We ran PBEsol on a (100) slab of MgZn2Te3 (Imm2) (10.9 Å thick film) and found that its surface energy is 0.3 J/m².
When a (10-10) slab of NiAs-type SnCu (P6_3/mmc) (3.6 Å thick film) is calculated with r2SCAN, the surface energy is 0.7 J/m².
We ran PBE on the (100) surface of Ga5AsSb4 (Imm2) (4.3 Å film) and found that its surface energy is 0.4 J/m².
We ran MACE-MPA-0 (machine-learned potential) on a (110) slab of Ga2PSb (Pmn2_1) (10.7 Å thick film) and found that its surface energy is 0.4 J/m².
When a (100) slab of LiAg3 (I4/mmm) (5.9 Å thick film) is calculated with LDA, the surface energy is 1.1 J/m².
When a (11-20) slab of Sn2GeSeTe2 (P3m1) (6.4 Å thick film) is calculated with revTPSS (remark: doubtful: it includes the strain energy of another functional's geometry), the surface energy is 0.4 J/m².
When a (100) slab of monoclinic Ga2O3 (17.7 Å thick film) is calculated with PBE (remark: doubtful: it includes the strain energy of another functional's geometry), the surface energy is 0.4 J/m².
We ran PBE on a (100) slab of Mg2Zn3O5 (C2/m) (3.4 Å thick film) and found that its surface energy is 0.8 J/m².
When the (001) surface of HfPdSi (Pnma) (7.6 Å film) is calculated with PET-MAD-S 1.6 (machine-learned potential), the surface energy is 2.5 J/m².
We ran PET-OMat-S (machine-learned potential) on a (0001) slab of hexagonal WSi2 (P6_222) (8.8 Å thick film) and found that its surface energy is 1.7 J/m².
When a (0001) slab of Cu2HfP2 (P-3m1) (6.1 Å thick film) is calculated with LDA (remark: doubtful: it includes the strain energy of another functional's geometry), the surface energy is 0.8 J/m².
We ran PBEsol on the (001) surface of Sr (Im-3m) (7.0 Å film) and found that its surface energy is 0.4 J/m².
We ran MACE-MPA-0 (machine-learned potential) on a (110) slab of Na2LiGaAs2 (Cmce) (4.6 Å thick film) and found that its surface energy is 0.5 J/m².
When a (100) slab of Ga2Al2P3Cl3 (C2) (15.4 Å thick film) is calculated with PBEsol, the surface energy is 0.5 J/m².
When a (11-20) slab of InBNP (R3m) (6.8 Å thick film) is calculated with PBE, the surface energy is 0.8 J/m².
When the (111) surface of Cu (Fm-3m) (6.2 Å film) is calculated with PW91 (remark: doubtful: it includes the strain energy of another functional's geometry), the surface energy is 1.3 J/m². Experimentally, Cu (Fm-3m) has a mean surface energy of 1.65 J/m² (solid-vapor).
We ran PBEsol on a (010) slab of TiTaGe2 (Amm2) (9.0 Å thick film) and found that its surface energy is 1.8 J/m².
When the (100) surface of ThCo2Si2 (I4/mmm) (4.0 Å film) is calculated with rVV10 (remark: doubtful: it includes the strain energy of another functional's geometry), the surface energy is 2.0 J/m².
When a (010) slab of In4AlAs2Sb3 (Cm) (6.7 Å thick film) is calculated with PET-MAD-S 1.6 (machine-learned potential), the surface energy is 0.6 J/m².
We ran PET-MAD-S 1.6 (machine-learned potential) on the (010) surface of Hg3S2Se (Cm) (6.3 Å film) and found that its surface energy is 0.3 J/m².
We ran PET-MAD-S 1.6 (machine-learned potential) on a (10-10) slab of wurtzite InAs (3.8 Å thick film) and found that its surface energy is 0.4 J/m². As measured, InAs (F-43m) has a surface energy of 0.43 J/m² (single crystal, (110) face, indentation).
When a (100) slab of monoclinic GaAlO3 (11.8 Å thick film) is calculated with PET-OMat-S (machine-learned potential), the surface energy is 0.4 J/m².
We ran r2SCAN on a (001) slab of Zr2AlN3 (I4/mmm) (6.7 Å thick film) (remark: doubtful: it includes the strain energy of another functional's geometry) and found that its surface energy is 1.8 J/m².
When a (100) slab of Cd2Zn3Se4Te (Imm2) (8.5 Å thick film) is calculated with LAK (remark: doubtful: it includes the strain energy of another functional's geometry), the surface energy is 0.4 J/m².
When a (11-20) slab of InGaAlAs3 (P3m1) (6.2 Å thick film) is calculated with PET-OMAD-S (machine-learned potential), the surface energy is 0.6 J/m².
When a (010) slab of TiWSi4 (Amm2) (6.7 Å thick film) is calculated with r2SCAN (remark: doubtful: it includes the strain energy of another functional's geometry), the surface energy is 1.8 J/m².
When the (11-20) surface of YScO3 (R3c) (5.5 Å film) is calculated with PBEsol, the surface energy is 1.3 J/m².
We ran PET-OMAD-S (machine-learned potential) on a (11-20) slab of GaVC2 (P3m1) (5.1 Å thick film) and found that its surface energy is 1.5 J/m².
When a (10-10) slab of AuCuSn2 (P-3m1) (7.3 Å thick film) is calculated with PBEsol, the surface energy is 0.9 J/m².
When a (11-20) slab of In3P2Sb (P3m1) (6.5 Å thick film) is calculated with PBEsol, the surface energy is 0.6 J/m².
When a (110) slab of NaC (I4_1/acd) (4.7 Å thick film) is calculated with CHGNet 0.3.0 (machine-learned potential), the surface energy is 0.3 J/m².
When a (100) slab of AgP2 (P2_1/c) (11.3 Å thick film) is calculated with PBE+D3, the surface energy is 0.7 J/m².